GaSnY$_2$ [P2$_1$/m] by PBEsol -> bulk modulus 74 GPa
Cs$_2$S$_2$Te [Cmc2$_1$] by r²SCAN+rVV10 -> bulk modulus 17 GPa
N$_{16}$WZr$_{15}$ [P$\bar{3}$m1] by r2SCAN -> bulk modulus 260 GPa
CoCrNbNiO$_6$ [R$\bar{3}$] by r²SCAN+rVV10 -> bulk modulus 201 GPa
CsHf$_2$InO$_{12}$Rb$_3$SbZr [P3m1] by PBEsol -> bulk modulus 143 GPa
BeCu$_8$Lu$_7$Pt$_{16}$ [Imm2] by r2SCAN -> bulk modulus 172 GPa
BiCoO$_6$Te [P$\bar{3}$1c] by r2SCAN -> bulk modulus 160 GPa
B$_4$IrNb$_5$ [Pmmn] by r2SCAN -> bulk modulus 266 GPa
BaYSbS [P4/nmm] by r²SCAN+rVV10 -> bulk modulus 54 GPa
Ir$_7$Si$_4$Y$_3$ [C2/m] by r2SCAN -> bulk modulus 206 GPa
Li8Ge2TeSe7 [P21/m] by r²SCAN+rVV10 -> bulk modulus 30 GPa
Rb2 S4 Se1 Th1 Zn2 [C2/m] by r2SCAN -> bulk modulus 26 GPa
Al$_8$O$_{48}$OsW$_{11}$ [P1] by r2SCAN -> bulk modulus 45 GPa
La$_3$O$_4$ [R$\bar{3}$m] by r2SCAN -> bulk modulus 123 GPa
Hg2GeSiP4 [I-42m] by r²SCAN+rVV10 -> bulk modulus 81 GPa
MgMoN$_2$ [P6$_3$/mmc] by r2SCAN -> bulk modulus 264 GPa